Computed values

1. bare Al(111) substrate, ordered monolayer of the thiol C11H24S (R-SH → RS* + ½ H2, R = undecyl), 4.15 × 10¹⁴ molecules/cm², 2 per cell: rev-vdW-DF2 (remark: this kind of calculation missed its lab check) monolayer thickness (from the uncoated surface's top atom to the molecules', not counting H) 12.5 Å